First-principles data

reaction Rh(acac)(CO)2* + O* → Rh(acac)(CO)* + CO2* on Rh(111), acac: acetylacetonate; harmonic transition-state theory on RPBE//rev-vdW-DF2 (remark: the saddle is only one stage's, and another may be higher; DFT didn't follow the whole path); log10 of the forward rate constant in s⁻¹ (200 °C, per site at unit coverages) -1.0; log10 of the forward rate constant in s⁻¹ (300 °C, per site at unit coverages) 1.5; log10 of the forward rate constant in s⁻¹ (400 °C, per site at unit coverages) 3.2; log10 of the backward rate constant in s⁻¹ (300 °C, per site at unit coverages) 1.1
cyclo[C(CC)CCC(CH)CHCH]* → cyclo[C(C)CCC(CC)CHCH]* + H* on Ru(10-15); harmonic transition-state theory on optB88-vdW//rev-vdW-DF2 (remark: the same calculation in rev-vdW-DF2 missed its lab check on barriers); log10 of the forward rate constant in s⁻¹ (200 °C) 4.9; log10 of the forward rate constant in s⁻¹ (300 °C) 6.4; log10 of the forward rate constant in s⁻¹ (400 °C) 7.4; log10 of the backward rate constant in s⁻¹ (300 °C, per site at unit coverages) 7.0
the reaction CO* → C* + O* on Mo(110) precovered with 10.7 O per nm², 1.12 nm² cell; harmonic transition-state theory on r2SCAN+rVV10//rev-vdW-DF2 (remark: the same calculation in rev-vdW-DF2 missed its lab check on clean surfaces' barriers; the layer has a lower arrangement that the search missed; the layer rearranges into a higher form than its reference, and a lower one may exist); log10 of the forward rate constant in s⁻¹ (200 °C) 0.6; log10 of the forward rate constant in s⁻¹ (300 °C) 2.5; log10 of the forward rate constant in s⁻¹ (400 °C) 3.8; log10 of the backward rate constant in s⁻¹ (300 °C, per site at unit coverages) -10.5
Mo(N(CH3)2)(NH)* → Mo(NH)* + N(CH3)2* on the Mo/N-terminated β-Mo2N(001) surface; harmonic transition-state theory on r2SCAN+rVV10//rev-vdW-DF2 (remark: the same calculation in rev-vdW-DF2 missed its lab check on barriers); log10 of the forward rate constant in s⁻¹ (200 °C) -4.4; log10 of the forward rate constant in s⁻¹ (300 °C) -1.4; log10 of the forward rate constant in s⁻¹ (400 °C) 0.7
the reaction CH3Br* → CH3* + Br* on Si-terminated C54-TiSi2(111); harmonic transition-state theory on r2SCAN+rVV10//rev-vdW-DF2 (remark: the same calculation in rev-vdW-DF2 missed its lab check on barriers); log10 of the forward rate constant in s⁻¹ (200 °C) 3.7; log10 of the forward rate constant in s⁻¹ (300 °C) 5.3; log10 of the forward rate constant in s⁻¹ (400 °C) 6.4; log10 of the backward rate constant in s⁻¹ (300 °C, per site at unit coverages) -6.4; log10 of the reaction probability per collision from the gas (300 °C) -6.5
the reaction Hf(N(CH3)2)4* → Hf(CH3NCH2)(N(CH3)2)3* + H* on Hf/N-terminated HfN(100); harmonic transition-state theory on RPBE//rev-vdW-DF2 (remark: the program warned about an electronic state; the barrier may be too low, as DFT didn't follow the whole path); log10 of the forward rate constant in s⁻¹ (200 °C) 8.9; log10 of the forward rate constant in s⁻¹ (300 °C) 9.5; log10 of the forward rate constant in s⁻¹ (400 °C) 9.9; log10 of the backward rate constant in s⁻¹ (300 °C, per site at unit coverages) 2.2; log10 of the reaction probability per collision from the gas (300 °C) -13.2
elementary step CCN* → CN* + C* on the silicon-terminated (011) surface of IrSi (indexed with b < a < c); harmonic transition-state theory on rev-vdW-DF2 (remark: this method missed its lab check on barriers); log10 of the forward rate constant in s⁻¹ (200 °C) -4.0; log10 of the forward rate constant in s⁻¹ (300 °C) -1.0; log10 of the forward rate constant in s⁻¹ (400 °C) 1.1; log10 of the backward rate constant in s⁻¹ (300 °C, per site at unit coverages) 5.1
reaction Al(N(CH3)2)2* → Al(N(CH3)2)* + N(CH3)2* on Al-terminated Al3Ta(110); harmonic transition-state theory on rev-vdW-DF2 (remark: this method missed its lab check on barriers); log10 of the forward rate constant in s⁻¹ (200 °C) 2.6; log10 of the forward rate constant in s⁻¹ (300 °C) 4.4; log10 of the forward rate constant in s⁻¹ (400 °C) 5.8; log10 of the backward rate constant in s⁻¹ (300 °C, per site at unit coverages) 9.1
*CH3CH2CH3 → *CH3CHCH3 + *H on Al3Ti(110) (Al-terminated); harmonic transition-state theory on rev-vdW-DF2 (remark: this method missed its lab check on barriers); log10 of the forward rate constant in s⁻¹ (200 °C) -2.9; log10 of the forward rate constant in s⁻¹ (300 °C) -0.3; log10 of the forward rate constant in s⁻¹ (400 °C) 1.5; log10 of the backward rate constant in s⁻¹ (300 °C, per site at unit coverages) 4.7; log10 of the reaction probability per collision from the gas (300 °C) -13.0
surface reaction CH3CHCH2_ads → CH3CHCH_ads + H_ads on CoSi(100), Co/Si termination; harmonic transition-state theory on RPBE//rev-vdW-DF2; log10 of the forward rate constant in s⁻¹ (200 °C) 2.7; log10 of the forward rate constant in s⁻¹ (300 °C) 4.4; log10 of the forward rate constant in s⁻¹ (400 °C) 5.6; log10 of the backward rate constant in s⁻¹ (300 °C, per site at unit coverages) 5.2; log10 of the reaction probability per collision from the gas (300 °C) -9.2
dissociation of adsorbed CH3CCH into CH3CC* and H* on Al-terminated θ-CuAl2(001); harmonic transition-state theory on RPBE//rev-vdW-DF2; log10 of the forward rate constant in s⁻¹ (200 °C) -2.2; log10 of the forward rate constant in s⁻¹ (300 °C) 0.6; log10 of the forward rate constant in s⁻¹ (400 °C) 2.5; log10 of the reaction probability per collision from the gas (300 °C) -3.0
elementary step CH3C* → CH3* + C* on the silicon-terminated (011) surface of PtSi (indexed with b < a < c); harmonic transition-state theory on r2SCAN+rVV10//rev-vdW-DF2 (remark: the same calculation in rev-vdW-DF2 missed its lab check on barriers; the surface itself rearranges); log10 of the forward rate constant in s⁻¹ (200 °C) -15.5; log10 of the forward rate constant in s⁻¹ (300 °C) -10.4; log10 of the forward rate constant in s⁻¹ (400 °C) -6.8